When HKO$_{2}$Si [Cmcm] is calculated with r2SCAN meta-GGA, the electron effective mass is 1.02 m0.